First-principles data

Ti3Zn2Sn in #65 by r2SCAN -> Bader partial charge averaged over Ti sites 0.96 e, Bader partial charge averaged over Zn sites -0.85 e, Bader partial charge averaged over Sn sites -1.19 e
RbAgCuCl5 in C2/c by r2SCAN+U+rVV10 -> Bader partial charge averaged over Rb sites 0.87 e, Bader partial charge averaged over Ag sites 0.85 e, Bader partial charge averaged over Cu sites 0.97 e, Bader partial charge averaged over Cl sites -0.54 e
LaNi4Al6 in #187 by r2SCAN -> Bader partial charge averaged over La sites 1.40 e, Bader partial charge averaged over Ni sites -2.49 e, Bader partial charge averaged over Al sites 1.43 e
PdGaSi in #216 by r2SCAN -> Bader partial charge averaged over Pd sites -0.99 e, Bader partial charge averaged over Ga sites 0.62 e, Bader partial charge averaged over Si sites 0.37 e